Simulation summary

| Crystal | Symmetry | Case | Functional | Result |
|---|---|---|---|---|
| Ca3Pd6Ga2 | Im-3m | - | r2SCAN meta-GGA | net magnetic moment μ 0.00 μB per atom |
| HfGeO4 | I4_1/amd | face: (2 1 3) | r2SCAN, with faces that a learned potential relaxed and DFT didn't | 5 nm particle formation energy from slabs optimized with a machine learning potential rather than DFT -2.668 eV per atom |
| A15 Nb3Te(310) | - | - | r2SCAN meta-GGA | work function 3.83 eV |
| Zr2TaSi2(211) | P4/mbm | - | r2SCAN meta-GGA | work function 3.96 eV |
| FeAsO4 | Pnma | neutral missing oxygen atom | r2SCAN+U | vacancy-induced change in total magnetic moment 0.00 μ_B |
| CoAsS | Pmn2_1 | - | r2SCAN+rVV10 | net magnetic moment μ 0.00 μB per atom |
| AgC6F5 | Cmcm | - | DD-r2SCANH with spin-orbit coupling | calculated band-gap energy 5.50 eV |
| Fe5O7 | Cm | - | r2SCAN+U | site magnetic moment (max.) 3.92 μ_B; saturation magnetization 0.40 T; min(E_non-FM) − E_FM -116 meV per magnetic atom |